Computed values

crystal, space group, system, functional, remark, result
Nb2WMo2, I4/mmm, "(101) surface, 6.3 Å film", GGA-PBE, -, calculated band gap 0.0 eV
rhombohedral Al2CTe, "R3m, rhombohedral", "neutral C-site vacancy, 28-atom cell", PBEsol0, doubtful, net spin moment of the cell 0.500 μB; largest spin moment on one atom 0.025 μB
trigonal Al3GaIn2N6, "P3m1, trigonal", "substitutional C on the N site (site 4 of 6), 1 in 18", r²SCAN, -, lattice constant a 3.271 Å; lattice constant c 15.98 Å; mean distance from the doped site to its 4 nearest neighbours 2.014 Å; change in volume per atom 0.989 %
rhombohedral GaAl2InO6, "R3, rhombohedral", -, GGA-PBE, doubtful: it includes the strain energy of another functional's geometry, formation energy -2.3 eV/atom